DFT results

When Co(CO)3(NO)* → Co(CO)2(NO)* + CO* on CoSi2(111) with Si termination and a N(CH3)2 precoverage of 2.7 per nm² (A = 1.12 nm²) is calculated with r²SCAN+rVV10//rev-vdW-DF2 (remark: the same calculation in rev-vdW-DF2 missed its lab check on clean surfaces' barriers; DFT didn't follow the whole path), the activation barrier from the adsorbed reactant is 0.35 eV.
We ran r²SCAN+rVV10 on a free-standing (001) slab of polar orthorhombic (Pca21) Hf0.5Zr0.5O2 with 6 cation layers (polarization along c, alternating Hf and Zr planes, 1×2 surface cell, 2 × (OH⁻ on +P, H⁺ on −P), 2 In on Hf sites and 1 O vacancy per 53 Å² cell, dopants mid-film) (remark: not checked against measurements; includes a rearrangement of a face; sensitive to the arrangement of H; its sign can depend on which middle layer the dopants took) and found that its change on doping in the vacuum-level step (polarization's positive face minus polarization's negative face) is -1.26 eV.
When the intermediate species in Ga–N bond rupture via H3PO4 attack on Ga(NH2)2(NH3)-NHGa(NH2)2(NH3) (a molecular model of GaN) in aqueous medium (3 further explicit waters, etchant at 1 mol/L, a path on which the metal first binds the new group; at this point: with the bond whole and a new group other than water on the metal) is calculated with B3LYP-D4/C-PCM, the Ga-N distance (bond to the leaving group) is 2.088 Å.
When HNEt2 adsorbed on bare monoclinic HfO2(-111) (0.76 intact molecules per nm²) is calculated with HSE06-D3//r²SCAN+rVV10, the adsorption energy (negative if bound) is -1.69 eV.
We ran HSE06 on r²SCAN geometries on an O atom (bonded to 3 In and 1 Ga; 2.66 Å from the defect) at an O vacancy with one H 2.9 Å away (charge -1; as H on metal; the missing O was bonded to 3 In and 1 Zn; the metals nearest to the vacant site are In at 1.9 Å, In at 2.1 Å, Zn at 2.2 Å, In at 2.2 Å and In at 3.6 Å) in amorphous InGaZnO_x (In/Ga/Zn molar ratio 4/1/1) (remark: such values missed their lab check; a learned potential made the glass; it may ionize in a larger cell; metals trap two of the electrons, and in HSE06 such forms are almost never as stable as charge +1) and found that its quadrupole coupling C_Q of ¹⁷O is 3.23 MHz.
We ran r²SCAN+rVV10 on the band of the Si-O stretch of OH bonded to Si (the lower in wavenumber of 2 such; 2 modes per cell) at the reacting site after the step O-SiMe3* + Sn(NMe2)4 → O-Sn(NMe2)3* + SiMe3(NMe2) (earlier: SiMe3(NMe2) binds at O-H and loses NMe2 as HNMe2) on hydroxylated α-cristobalite SiO2(101) (single silanols, 4.9 OH/nm²) (simulation cell of 1.6 nm²) (remark: the product may have lower forms) and found that its mean length of the stretching bonds is 1.629 Å, its Cartesian force constant between the bond's two atoms (along the bond) is 26.3 eV/Å² and its share of the named motion in the band is 70 %.
When the recoil ejection of Mo from the surface of adsorbate-free Mo(211) (0 K, 0.97 nm² cell, one trajectory: Mo kicked outward along the normal with 9.333 eV, 12 Mo-Mo bonds to the surface, 1.05 Å below the topmost atom) is calculated with r²SCAN molecular dynamics, the force pulling the Mo back (at 13.67 fs) is 3.09 eV/Å, the force pulling the Mo back (at 25.2 fs) is 2.18 eV/Å, the force pulling the Mo back (at 40.13 fs) is 1.12 eV/Å, the force pulling the Mo back (at 53.23 fs) is 1.61 eV/Å, the force pulling the Mo back (at 70.12 fs) is 2.03 eV/Å and the force pulling the Mo back (at 89.11 fs) is 1.97 eV/Å.
We ran transition-state theory on r²SCAN+rVV10 with PBEsol's prefactor on a tungsten adatom on iridium (110) (remark: this method missed its lab check on barriers; the program warned about an electronic state; the slab's magnetism may be an artefact; the prefactor is assumed, and may be tenfold off) and found that its rate per path of exchange with a surface atom (25 °C) is 0.0061 s⁻¹, its rate per path of exchange with a surface atom (100 °C) is 4.7 s⁻¹, its rate per path of exchange with a surface atom (250 °C) is 9300 s⁻¹ and its rate per path of exchange with a surface atom (400 °C) is 620000 s⁻¹.
We ran HSE on an N-vacancy–2H complex near the interface of a SiO2 overlayer on GaN(1-100) (distance from interface 1 into the GaN: 0.5 Å) (remark: one site in one model; the passivant doesn't stay bonded at the defect; the defect moves or rebonds away from this site; its depth differs with its charge) and found that its net spin moment (charge state +5) is 0.00 μB.
We ran HSE on an O vacancy close to the SiO2/Al0.25Ga0.75N interface for the two polar orientations of Al0.25Ga0.75N (1.4 Å on the a-SiO2 side of interface 1, Al0.25Ga0.75N(0001) metal face, at a site bonded to 1 Ga + 2 Si) (remark: one site in one model; the carrier is trapped on other atoms nearby; this method missed its lab check) and found that its isotropic Ga-69 hyperfine coupling of the atom with the most spin (charge state +1) is 4064.3 MHz.
When Al on Si's site next to Ga on Si's site in diamond cubic Si in Fd-3m (net spin 0 μB at charge 0 and 1 μB at charge -1) is calculated with HISS (remark: such values missed their lab check), the emission width at 0 K (electron capture at charge 0) is 0.23 eV and the emission width at 0 K (hole capture at charge -1) is 0.17 eV.
We ran r²SCAN molecular dynamics on the recoil ejection of MoO from the surface of monolayer of MoS2 with S replaced by O at 0.7 per nm² (outward-normal kick to the whole MoO group incl. shared ligands, 5 Mo-S and 2 O-Mo bonds to the surface, Mo 1.63 Å below the highest atom, 1.40 nm² cell, 0 K, one trajectory, 19.47 eV recoil) and found that its magnetic moment within the MoO's atomic spheres (at 9.29 fs) is 0.00 μB, its magnetic moment within the MoO's atomic spheres (at 20.53 fs) is 0.00 μB, its magnetic moment within the MoO's atomic spheres (at 34.41 fs) is 1.20 μB, its magnetic moment within the MoO's atomic spheres (at 49.85 fs) is 1.69 μB, its magnetic moment within the MoO's atomic spheres (at 65.53 fs) is 1.68 μB and its magnetic moment within the MoO's atomic spheres (at 81.44 fs) is 1.71 μB.
We ran HSE06-D3//r²SCAN+rVV10 on octafluorocyclobutane adsorbed on hydroxylated wurtzite ZnO(0001), with 5.6 bridging OH per nm² (0.92 intact molecules per nm²) (remark: not checked against measurements; the slab has an unscreened polarization field) and found that its adsorption energy (negative if bound) is -0.37 eV.
When a pair made of the oxygen interstitial and sulfur at the carbon position in 4H-SiC (4H polytype, charge +1, spin 1/2, on the quasi-cubic site of C, about C1 symmetry, nucleus: C with 4 Si at 1.87 to 1.89 Å, 2.75 Å from the atom with the most spin) is calculated with r²SCAN on HSE06 geometries (remark: this charge is never the stable one; in a test radical the isotropic part was over 25% off the all-electron value), the isotropic ¹³C hyperfine coupling a is 25.7 MHz and the axial ¹³C hyperfine coupling b (A∥ = a + 2b) is 4.69 MHz.
We ran DD-r²SCAN on germanium at the phosphorus position in zinc-blende InP in F-43m, No. 216 (total magnetization (μB): 1 for q = 0, 0 for q = -1) and found that its transition level above valence band (0/-1) is 0.31 eV and its transition level below conduction band (0/-1) is 1.17 eV. In experiments on InP (F-43m), the defect level above the valence band is 210 meV (for Ge, acceptor, P site). In experiments on InP (zincblende, F-43m), the defect level above the valence band is 210 meV, or 0.21 eV (for Ge, deep acceptor).
We ran r²SCAN on Al on Ga's site next to Be on Ga's site in beta-Ga2O3 in C2/m (charge -1, on the Ga site with 6 O at 1.94 to 2.07 Å and the Ga site with 4 O at 1.84 to 1.87 Å) and found that its Bader charge of O (one atom 0.9 Å from the defect's centre) is -1.48 e, its Bader charge of O (one atom 2.1 Å from the defect's centre) is -1.40 e, its Bader charge of O (one atom 2.2 Å from the defect's centre) is -1.39 e, its Bader charge of O (one atom 2.3 Å from the defect's centre) is -1.39 e, its Bader charge of Ga (one atom 2.6 Å from the defect's centre, the lower in value of 2 sorts there) is 1.90 e and its Bader charge of Ga (one atom 2.6 Å from the defect's centre, the higher in value of 2 sorts there) is 1.99 e.
When a C atom (bonded to 2 H, C and Ga, and to Al of the surface) of intact adsorbed GaEt3 on amorphous Al2O3 surface with F at an areal density of 7.2 atoms/nm² (surface concentration Γ = 0.90 nm⁻²) is calculated with r²SCAN+rVV10 (remark: one small patch, and a learned potential made the glass; the surface is metastable, as it has a lower form; a bond of the surface opens), the shortest bond length C-H is 1.10 Å, the longest bond length C-H is 1.11 Å, the bond length C-C is 1.54 Å, the bond length C-Ga is 2.27 Å, the bond length C-Al (to the surface) is 2.07 Å and the height above the adsorbate-free surface's top heavy atom is 0.6 Å.
When a 4-cation-layer (0001) free-standing slab of La2O3 in the hexagonal P-3m1 phase (Miller indices referred to a 3.9 × 3.9 × 6.1 Å cell, 2×2 surface cell, 3 HF adsorbed per 53 Å² cell on each surface) is calculated with r²SCAN on r²SCAN+rVV10 geometries (remark: not checked against measurements; the film left that phase as it relaxed, and what it became depends on the search; the phase may yet survive in DFT), the excess energy per surface area (mean of both faces, relative to the crystal and free HF at 0 K) is -1.222 J/m², the energy relative to the bulk hexagonal (P-3m1) phase and free HF at 0 K is -509.6 meV per cation and the energy change from the bare film (per HF taken up, negative if favorable) is -2.239 eV.
We ran PBEsol on r²SCAN geometries on an La atom dissolved interstitially in amorphous TiB2 (relaxation started from the biggest holes in the network, averaged over sites) (remark: the same calculation in r2SCAN missed its lab check; a learned potential made the glass; other atoms move most in some hops; single hops understate the barrier to diffusion) and found that its barrier of the easiest single hop is 3.22 eV and its solution energy at the easiest hop's saddle (against bulk La) is 3.98 eV.
We ran r²SCAN on beryllium at the titanium position in tetragonal BaTiO3 in P4mm, No. 99 (remark: the perfect host is probably unstable at 0 K; this charge state isn't settled) and found that its local moment on the Be atom (charge +1, in its PAW sphere) is -0.01 μB.
When subsurface O_i below TiN(100) (least strongly bound atom of the O adlayer (9.8 nm⁻², 7 per cell), lowest-energy site at a depth of 2.15 to 4.3 Å, other adatoms remaining on the surface) is calculated with RPBE on rescaled rev-vdW-DF2 geometries (remark: the same calculation in rev-vdW-DF2 missed its lab check on pure metals; metastable, as a structure with a displaced host atom lies over 1 eV lower; reference state: metastable, as a structure with a displaced host atom lies over 1 eV lower), the energy relative to O on the surface is 3.11 eV.
We ran LDA + Kubo-Greenwood on PBEsol geometries on Ru48Al12C40 with an amorphous structure (melt-quenched, frozen ions) (remark: the same calculation in r2SCAN missed its lab check on glasses; some light atoms bonded to each other; a learned potential made the glass) and found that its residual resistivity is 242 μΩ cm.
We ran PBEsol on r²SCAN geometries on scandium diffusion via vacancies in AuAl2 in Fm-3m, No. 225 (substituting for Al, as a complex with a vacant Al site) (remark: not checked against measurements) and found that its solute-vacancy binding energy (positive if they attract) is 0.13 eV.
We ran HSE on an Al vacancy near the heterointerface of Al0.5Ga0.5N grown pseudomorphically on GaN(0001) (4.1 Å deep on the Al0.5Ga0.5N side of interface 1 with Ga-polar (0001) GaN, 4 N neighbours) (remark: one site in one model; a broken-symmetry spin state) and found that its net spin moment (charge state +1) is 0.00 μB, its shortest distance across the vacancy, N-N (charge state +1) is 3.54 Å and its largest Hirshfeld spin of one atom, on N (charge state +1) is 0.76 μB.